nisbite (NiSb2), (001) facet, 11.7 Å thick layer
functional: DFT (PBE)
surface formation energy: 0.84 J m-2

Ni (Fm-3m), (110) surface, 14.7 Å film
functional: DFT-LDA
remark: doubtful: it includes the strain energy of another functional's geometry
surface formation energy: 3.41 J m-2
expt.: Ni (Fm-3m): mean surface energy 1.9 J/m² (solid-vapour, near melting point)

rhombohedral ScZnAlO4 (11-20) (R3m), 4.9 Å thick layer
functional: MACE-MPA-0 (machine-learned potential)
surface formation energy: 0.59 J m-2

orthorhombic ZrTiO4 (100) (Pmma), 3.9 Å thick layer
functional: LDA+U
remark: doubtful: it includes the strain energy of another functional's geometry
surface formation energy: 0.99 J m-2